Simulation summary

BiNOF6 [P-1] was studied in r²SCAN+rVV10, where its G-modulus equals 9 GPa and its tensile modulus equals 23 GPa.
MoO2F [P4/mmm] was studied in r²SCAN+U, where its G-modulus equals 87 GPa and its tensile modulus equals 225 GPa.
Within r2SCAN, LaTaO4 (lanthanum tantalum oxide) [P2/c] is found to have a G-modulus of 63 GPa and a tensile modulus of 165 GPa.
Within r²SCAN+rVV10, HgTe2 (mercury telluride) [P3221] is found to have a G-modulus of 14 GPa and a tensile modulus of 34 GPa.
Within r²SCAN+U, NaCr(SeO3)2 [P3] is found to have a G-modulus of 28.5 GPa and a tensile modulus of 69.8 GPa.
Within r2SCAN, GdFeNi2 [Cm] is found to have a G-modulus of 55 GPa and a tensile modulus of 142 GPa.
ordered Ge0.8Si0.2Te [R3m] was studied in r²SCAN+rVV10, where its G-modulus equals 31 GPa and its tensile modulus equals 73 GPa.
WSb2 (tungsten antimonide) [C2/m] was studied in r²SCAN+rVV10, where its G-modulus equals 75 GPa and its tensile modulus equals 188 GPa.
Within r²SCAN+rVV10, Y3Sb2Te3 [I4/mmm] is found to have a G-modulus of 32 GPa and a tensile modulus of 81 GPa.
MgTeO4 [Cmmm] was studied in r2SCAN, where its G-modulus equals 91 GPa and its tensile modulus equals 226 GPa.
Within r2SCAN, the Ti-V-Re compound TiVRe2 [Fm-3m] is found to have a G-modulus of 120 GPa and a tensile modulus of 315 GPa.
Within r2SCAN, TiTc2Se (titanium technetium selenide) [P4/nmm] is found to have a G-modulus of 37 GPa and a tensile modulus of 95 GPa.